rocksalt NaH
functional: PBEsol
shear modulus (Hill average): 20.30 GPa
Young's modulus (Hill average): 47.51 GPa
elastic constant C11: 47.31 GPa
elastic constant C12: 12.32 GPa
elastic constant C44: 22.43 GPa

CrMg3 (space group I4/mmm)
functional: HSE06
formation energy: 0.09 eV per atom

WV3S4Te4 (space group P-6m2)
functional: r2SCAN+rVV10
remark: doubtful: it includes the strain energy of another functional's geometry
formation energy: -0.62 eV per atom

AlSiSb (space group P-3m1, No. 164)
functional: HSE06
remark: doubtful: it includes the strain energy of another functional's geometry
formation energy: 0.02 eV per atom

Rh7Sn3 (space group C2/m, No. 12)
functional: r²SCAN
shortest distance from Rh to its first shell of neighbours: 2.633 Å
longest distance from Rh to its first shell of neighbours: 2.928 Å

Rb2AgLaCl6 (space group Fm-3m, No. 225), cell parameters taken from Cs2AgLaCl6
functional: PBEsol
mean distance to the nearest neighbour: 2.908 Å
mean distance from the Rb site to its 12 nearest neighbours: 3.824 Å

Fe2Ir2Pd3 (space group R3m, No. 160), cell parameters taken from Fe2Co2Pd3
functional: HSE06
calculated band gap: 0.00 eV

Be4FeGe (space group F-43m, No. 216)
functional: r²SCAN
transverse speed of sound in a polycrystal: 4.327 km/s
elastic Debye temperature: 694.6 K